{"compound": "RbCs₄I₃Br₂", "space_group": "P4/mmm", "method": "PBE", "hole conductivity effective mass (directional harmonic mean) [m_e]": 1.293}
{"compound": "Sn₂NBr", "system": "sheet, +1.6% uniaxial strain in its plane, at right angles to a shortest lattice vector", "method": "r²SCAN", "remark": "doubtful", "hole conductivity effective mass (directional harmonic mean) [m_e]": 0.788}
{"compound": "Al₅P₃As₂", "space_group": "I-4m2", "method": "LDA", "hole conductivity effective mass (directional harmonic mean) [m_e]": 0.299, "VRH shear modulus G [GPa]": 46.66, "Hill-averaged Young's modulus [GPa]": 117.8, "elastic constant C11 [GPa]": 154.6, "elastic constant C12 [GPa]": 32.84}
{"compound": "phenacite-type Ge₃N₄", "system": "+2% biaxial strain in the (0001) plane, other dimensions held", "method": "PBE", "remark": "doubtful", "hole conductivity effective mass (directional harmonic mean) [m_e]": 3.841, "strain energy E_s [meV atom⁻¹]": 12.30}
{"compound": "BaSrHfPbO₆", "space_group": "Pmm2", "system": "on the lattice of BaSrHfTiO6", "method": "PBE", "remark": "doubtful", "hole conductivity effective mass (directional harmonic mean) [m_e]": 0.877}
{"compound": "InGaAl₄As₆", "space_group": "P3m1", "method": "GLLB-SC", "hole conductivity effective mass (directional harmonic mean) [m_e]": 0.282}
{"compound": "calcite-type GaBO₃", "system": "+1.5% biaxial strain in the (0001) plane", "method": "PBE", "remark": "doubtful", "hole conductivity effective mass (directional harmonic mean) [m_e]": 1.436}
{"compound": "hexagonal Na₃Sb", "system": "-1.5% biaxial strain in the (0001) plane", "method": "PBEsol", "hole conductivity effective mass (directional harmonic mean) [m_e]": 0.198, "strain energy E_s [meV atom⁻¹]": 3.462, "mean in-plane stress (negative in compression) [GPa]": -0.958}
{"compound": "LaYO₃", "space_group": "P3m1", "system": "+0.75% uniaxial strain along [0001]", "method": "SCAN", "hole conductivity effective mass (directional harmonic mean) [m_e]": 1.196, "strain energy E_s [meV atom⁻¹]": 0.184, "uniaxial normal stress (compression negative) [GPa]": 0.812}
{"compound": "Cu₆S₂HCl", "space_group": "C2", "method": "PBEsol", "remark": "doubtful", "hole conductivity effective mass (directional harmonic mean) [m_e]": 0.997}
{"compound": "CaBaSn₂O₆", "space_group": "P4/mmm", "method": "MS2", "remark": "doubtful", "hole conductivity effective mass (directional harmonic mean) [m_e]": 1.688}
{"compound": "Li2HfWO6", "space_group": "R3", "system": "+2.4% uniaxial strain along [0001]", "method": "PBE", "hole conductivity effective mass (directional harmonic mean) [m_e]": 2.012, "strain energy E_s [meV atom⁻¹]": 3.769, "uniaxial normal stress (compression negative) [GPa]": 4.859}
{"compound": "Ga5AlP6", "space_group": "C222", "method": "r²SCAN", "hole conductivity effective mass (directional harmonic mean) [m_e]": 0.250}
{"compound": "Al₂PAs", "space_group": "P3m1", "method": "PBE", "hole conductivity effective mass (directional harmonic mean) [m_e]": 0.356}
{"compound": "cubic LaAlO₃", "space_group": "Pm-3m", "system": "-3% uniaxial strain along [110]", "method": "WC", "remark": "doubtful", "hole conductivity effective mass (directional harmonic mean) [m_e]": 0.905}
{"compound": "ScCu₃S₃", "space_group": "R-3", "method": "PBEsol", "hole conductivity effective mass (directional harmonic mean) [m_e]": 0.393}
{"compound": "WMoS₄", "space_group": "Pmma", "system": "at 2 GPa", "method": "PBE+D3(BJ)", "hole conductivity effective mass (directional harmonic mean) [m_e]": 0.622}
{"compound": "MgGeO₂", "space_group": "P4mm", "method": "LDA", "hole conductivity effective mass (directional harmonic mean) [m_e]": 1.623}
{"compound": "In3GaSe4", "space_group": "P3m1", "method": "PBE+D3(BJ)", "hole conductivity effective mass (directional harmonic mean) [m_e]": 0.119, "VRH shear modulus G [GPa]": 14.94, "Hill-averaged Young's modulus [GPa]": 37.94, "elastic constant C11 [GPa]": 67.47, "elastic constant C12 [GPa]": 21.17}
{"compound": "M'-LuTaO₄", "system": "+1.5% uniaxial strain along [010]", "method": "PBEsol", "hole conductivity effective mass (directional harmonic mean) [m_e]": 2.224, "strain energy E_s [meV atom⁻¹]": 0.706, "uniaxial normal stress (compression negative) [GPa]": 1.502}
{"compound": "MgWO₄", "space_group": "Cmcm", "method": "PBEsol", "hole conductivity effective mass (directional harmonic mean) [m_e]": 1.422, "VRH shear modulus G [GPa]": 41.16, "Hill-averaged Young's modulus [GPa]": 101.0, "Voigt-Reuss-Hill Poisson ratio ν_VRH": 0.227, "longitudinal sound velocity v_l (polycrystalline) [km/s]": 4.526}
{"compound": "SiGe₅N₈", "space_group": "Pm", "system": "+2.4% biaxial strain in the (001) plane", "method": "TPSS", "hole conductivity effective mass (directional harmonic mean) [m_e]": 1.411}
{"compound": "2H-PbI₂", "space_group": "P-3m1", "system": "-1.2% biaxial strain in the (0001) plane", "method": "PBEsol+D3(BJ)", "hole conductivity effective mass (directional harmonic mean) [m_e]": 0.404, "strain energy E_s [meV atom⁻¹]": 1.005, "mean in-plane stress (negative in compression) [GPa]": -0.354}
{"compound": "InSbSe₃", "space_group": "R3m", "method": "PBE+D3(BJ)", "hole conductivity effective mass (directional harmonic mean) [m_e]": 0.377, "VRH shear modulus G [GPa]": 17.20, "Hill-averaged Young's modulus [GPa]": 44.82, "elastic constant C11 [GPa]": 83.55, "elastic constant C12 [GPa]": 35.52}